Calculated properties

Within HSE06 on r2SCAN geometries, a Zn atom (bonded to 5 O; 3.65 Å from the defect) at interstitial H (charge -1; as a hydroxyl; nearest metals Ga at 2.3 Å, Zn at 2.4 Å, Zn at 2.7 Å, Zn at 2.8 Å and In at 3.0 Å) in amorphous In-Ga-Zn oxide (In:Ga:Zn = 1:3:6) (remark: such values missed their lab check; a learned potential made the glass; metals trap two of the electrons, and in HSE06 such forms are almost never as stable as charge +1) is found to have a ⁶⁷Zn C_Q of 19.9 MHz. Within r2SCAN, a Zn atom (bonded to 5 O; 3.22 Å from the defect) at an O vacancy holding one H (charge +1; as H on metal; the missing O was bonded to 2 Ga and 1 Zn; nearest metals Ga at 1.8 Å, Zn at 2.0 Å, Ga at 2.8 Å, Zn at 3.2 Å and In at 3.3 Å) in amorphous InGaZnO4 (remark: such values missed their lab check; a learned potential made the glass) is found to have a ⁶⁷Zn C_Q of -22.2 MHz and an electric field gradient asymmetry parameter of 0.86. A Zn atom (bonded to 4 O; 2.60 Å from the defect) at interstitial H (charge +1; as a hydroxyl; nearest metals Ga at 2.4 Å, In at 2.5 Å, Ga at 2.5 Å, Zn at 2.6 Å and Ga at 2.9 Å) in amorphous In-Ga-Zn oxide (In:Ga:Zn = 2:2:1) was studied in r2SCAN (remark: such values missed their lab check; a learned potential made the glass), where its ⁶⁷Zn C_Q equals 14.8 MHz and its electric field gradient asymmetry parameter equals 0.58. Within r2SCAN, a Zn atom (bonded to 4 O; 2.84 Å from the defect) at interstitial H (charge +1; as a hydroxyl; nearest metals Zn at 2.4 Å, Ga at 2.6 Å, Ga at 2.6 Å, Zn at 2.8 Å and Zn at 2.8 Å) in a-Ga-Zn-O (cation ratio Ga:Zn = 5:1) (remark: such values missed their lab check; a learned potential made the glass) is found to have a ⁶⁷Zn C_Q of 17.8 MHz and an electric field gradient asymmetry parameter of 0.24.